First-principles data

Task: estimate the RPBE ΔSCF on r²SCAN+rVV10 geometries result for an Ir atom (bonded to H and 9 C) of intact adsorbed (1,3-cyclohexadiene)(methylcyclopentadienyl)iridium on 0.25 ML O(fcc)/Ir(111)-(2×2) (coverage 0.98 per nm²) (remark: not checked against measurements; less sure for a transition metal in a compound).
Answer: core-level Ir 4f7/2 binding-energy shift (relative to Ir bonded to 9 C in gaseous Ir(MeCp)(chd), after adding the adsorbate-free surface's work function) 0.81 eV

Task: estimate the PBEsol ΔSCF on r²SCAN+rVV10 geometries result for an O atom (bonded to C, and to Si of the surface) of intact adsorbed CF3COOH on clean Si(100)-p(2×2) surface with asymmetric dimers (coverage 0.85 per nm²) (remark: not checked against measurements; at best metastable, as a reacted form is lower).
Answer: core-level O 1s binding-energy shift (relative to O bonded to C in gaseous CF3COOH) -2.86 eV